Q: What does r2SCAN with a full core hole give for an O atom (neighbours Ga at 1.88 Å (which has 4 O), Zn at 2.04 Å (4 O), Zn at 2.04 Å (5 O), In at 2.14 Å (5 O)) in amorphous InGaZnO4 (defect-free, quenched sample 6, 1 eV broadening, energy scale calibrated to ZnO's measured peak) (remark: such values missed their lab check; a learned potential made the glass)?
A: The X-ray absorption onset E_onset at the O K edge (0.25 Mb criterion) is 532.59 eV, the O K-edge absorption centroid position in the 528–548 eV window is 538.52 eV, the 1st peak energy in O K-XANES (of 3 peaks) is 535.1 eV, the energy position of oxygen K-edge XANES peak 2 of 3 is 538.4 eV and the position of the 3rd of 3 oxygen K-edge X-ray absorption peaks is 544.9 eV.